Simulation summary

Al4CeFe8 [I4/mmm]
functional: r2SCAN
max. atomic moment: 2.77 μ_B
saturation magnetisation μ_0M_s: 1.16 T
unsigned degree of spin polarisation at EF: 15 %

GdIn3 [Pm-3m]
functional: r2SCAN
shear modulus G: 31 GPa
modulus of elasticity: 78 GPa

HgK2S2 [Pbcm]
functional: r2SCAN
enthalpy of formation: -1.01 eV atom⁻¹

Bi2F7Rb [P1]
functional: r2SCAN+rVV10
enthalpy of formation: -2.73 eV atom⁻¹

BBr2O3RbZn2 [R32]
functional: r2SCAN
ρ: 3.41 g/cm3
formation energy with respect to competing phases: -2 meV per atom
atomization energy per atom: 4.27 eV atom⁻¹

ClNiO3Sr2 [P4/nmm]
functional: r2SCAN+U
ρ: 4.89 g/cm3
formation energy with respect to competing phases: 15 meV per atom
total density of states (TDOS) at EF: 0.19 per eV per atom

Co2Fe2MgY [Imm2]
functional: r2SCAN
volume: 14.9 Å³ per atom

As4Cu3La3 [C2/m]
functional: r2SCAN+rVV10
ρ: 6.85 g/cm3
formation energy with respect to competing phases: 42 meV per atom
atomization energy per atom: 4.83 eV atom⁻¹
total density of states (TDOS) at EF: 0.06 per eV per atom